Calculated properties

1. the gas-phase reaction ZnEt2(CO) → ZnEt2 + CO: ωB97M(2)//PBE0-D3(BJ) (remark: not checked against measurements; a ligand is only loosely held) enthalpy of bond dissociation at 298 K 5.5 kJ/mol
2. gas-phase reaction Sc(acac)3 → Sc(acac)2 + acac, acac: acetylacetonato: PBE0-D3(BJ) (remark: not checked against measurements; the functionals disagree widely) enthalpy of bond dissociation at 298 K 434.7 kJ/mol, entropy of reaction, ΔS_rxn (T = 298 K, P = 1 bar) 199 J/(mol K)
3. gas-phase reaction Hf(OMe)4(NH2Me) → Hf(OMe)4 + MeNH2: CCSD(T)//PBE0-D3(BJ) (remark: not checked against measurements) enthalpy of bond dissociation at 298 K 70.6 kJ/mol
4. gas-phase reaction Ta(SiH3)F4 → TaF4 + SiH3: ωB97M(2)//PBE0-D3(BJ) (remark: not checked against measurements) enthalpy of bond dissociation at 298 K 227.6 kJ/mol
5. the gas-phase reaction Cu(dmamp) → Cu + dmamp, dmamp: 1-dimethylamino-2-methyl-2-propoxo: ωB97M-V//PBE0-D3(BJ) (remark: not checked against measurements) enthalpy of bond dissociation at 298 K 304.8 kJ/mol, G(products) − G(reactants) at 298 K and 1 bar 261 kJ/mol, G(products) − G(reactants) at 500 K and 1 bar 230 kJ/mol, G(products) − G(reactants) at 700 K and 1 bar 201 kJ/mol
6. gas-phase reaction Zn(NH2)(NMe2) → Zn(NH2) + NMe2: CCSD(T)//PBE0-D3(BJ) (remark: not checked against measurements) enthalpy of bond dissociation at 298 K 310.4 kJ/mol
7. gas-phase reaction In(nPr)3 → In(nPr)2 + nPr: CCSD(T)//PBE0-D3(BJ) (remark: not checked against measurements) enthalpy of bond dissociation at 298 K 251.6 kJ/mol
8. the gas-phase reaction Ti(OMe)3(OiPr) → Ti(OMe)3 + OiPr: PBE0-D3(BJ) (remark: not checked against measurements) enthalpy of bond dissociation at 298 K 382.0 kJ/mol, entropy of reaction, ΔS_rxn (T = 298 K, P = 1 bar) 209 J/(mol K)
9. gas-phase reaction Ca(EtCp)2 → Ca(EtCp) + EtCp: ωB97M-V//PBE0-D3(BJ) (remark: not checked against measurements) enthalpy of bond dissociation at 298 K 393.7 kJ/mol, G(products) − G(reactants) at 298 K and 1 bar 336 kJ/mol, G(products) − G(reactants) at 500 K and 1 bar 294 kJ/mol, G(products) − G(reactants) at 700 K and 1 bar 251 kJ/mol
10. the gas-phase reaction Mo(EtCp)2H2 → Mo(EtCp)2H + H: r2SCAN-D4//PBE0-D3(BJ) (remark: not checked against measurements) enthalpy of bond dissociation at 298 K 275.6 kJ/mol
11. gas-phase reaction TiCp2(OH)2 → TiCp2(OH) + OH: CCSD(T)//PBE0-D3(BJ) (remark: not checked against measurements) enthalpy of bond dissociation at 298 K 338.9 kJ/mol
12. gas-phase reaction RuO → Ru + O: CCSD(T)//PBE0-D3(BJ) (remark: not checked against measurements; spin-orbit coupling is treated only roughly; a large T1 diagnostic) enthalpy of bond dissociation at 298 K 461.5 kJ/mol
13. gas-phase reaction Cu(hfac)2(thf) → Cu(hfac)2 + THF, hfac: hexafluoroacetylacetonato, thf: tetrahydrofuran: PBE0-D3(BJ) (remark: this method missed its lab check) enthalpy of bond dissociation at 298 K 56.3 kJ/mol, entropy of reaction, ΔS_rxn (T = 298 K, P = 1 bar) 167 J/(mol K)
14. gas-phase reaction ScCl3(OH2) → ScCl3 + H2O: ωB97M-V//PBE0-D3(BJ) (remark: not checked against measurements) enthalpy of bond dissociation at 298 K 120.2 kJ/mol, G(products) − G(reactants) at 298 K and 1 bar 84 kJ/mol, G(products) − G(reactants) at 500 K and 1 bar 59 kJ/mol, G(products) − G(reactants) at 700 K and 1 bar 34 kJ/mol
15. gas-phase reaction TaF4(NHMe) → TaF4 + NHMe: PBE0-D3(BJ) (remark: not checked against measurements) enthalpy of bond dissociation at 298 K 372.8 kJ/mol, entropy of reaction, ΔS_rxn (T = 298 K, P = 1 bar) 178 J/(mol K)
16. the gas-phase reaction MnF2 → MnF + F: ωB97M(2)//PBE0-D3(BJ) enthalpy of bond dissociation at 298 K 532.4 kJ/mol
17. the gas-phase reaction W(NtBu)2(OH)2 → W(NtBu)2(OH) + OH: CCSD(T)//PBE0-D3(BJ) (remark: not checked against measurements) enthalpy of bond dissociation at 298 K 467.1 kJ/mol
18. the gas-phase reaction Zr(SiH3)Cl3 → Zr(SiH3)Cl2 + Cl: PBE0-D3(BJ) (remark: not checked against measurements) enthalpy of bond dissociation at 298 K 496.2 kJ/mol, entropy of reaction, ΔS_rxn (T = 298 K, P = 1 bar) 153 J/(mol K)
19. gas-phase reaction Ti(MeCp)H3 → Ti(MeCp)H2 + H: CCSD(T)//PBE0-D3(BJ) (remark: not checked against measurements) enthalpy of bond dissociation at 298 K 248.3 kJ/mol
20. the gas-phase reaction TiCl(NH2)3 → TiCl(NH2)2 + NH2: ωB97M-V//PBE0-D3(BJ) (remark: not checked against measurements) enthalpy of bond dissociation at 298 K 336.1 kJ/mol, G(products) − G(reactants) at 298 K and 1 bar 285 kJ/mol, G(products) − G(reactants) at 500 K and 1 bar 251 kJ/mol, G(products) − G(reactants) at 700 K and 1 bar 218 kJ/mol
21. the gas-phase reaction Rh(EtCp)(CO)2 → Rh(EtCp)(CO) + CO: CCSD(T)//PBE0-D3(BJ) (remark: not checked against measurements; a ground state's spin is unsure) enthalpy of bond dissociation at 298 K 222.5 kJ/mol
22. gas-phase reaction ReCl5 → ReCl4 + Cl: ωB97M(2)//PBE0-D3(BJ) (remark: a ground state's spin is unsure) enthalpy of bond dissociation at 298 K 264.6 kJ/mol
23. the gas-phase reaction AlCl3(NHMe2) → AlCl3 + HNMe2: r2SCAN-D4//PBE0-D3(BJ) (remark: this method missed its lab check) enthalpy of bond dissociation at 298 K 180.1 kJ/mol
24. the gas-phase reaction CuCp → Cu + Cp: ωB97M-V//PBE0-D3(BJ) in PySCF (remark: not checked against measurements) enthalpy of bond dissociation at 298 K 238.1 kJ/mol